We ran DFT (r2SCAN) on CrTi$_2$Se$_4$ [C2/m] and found that its elastic constant C$_{11}$ is 119 GPa, its elastic constant C$_{12}$ is 34.9 GPa, its elastic constant C$_{13}$ is 40.2 GPa, its elastic constant C$_{22}$ is 138 GPa, its elastic constant C$_{23}$ is 36.6 GPa and its elastic constant C$_{33}$ is 117 GPa.

We ran DFT (r2SCAN) on GeSi$_2$O$_6$ [C2/c] and found that its mean Bader charge on germanium atoms is 2.59 e, its mean Bader charge on silicon atoms is 3.36 e and its mean Bader charge on oxygen atoms is -1.55 e.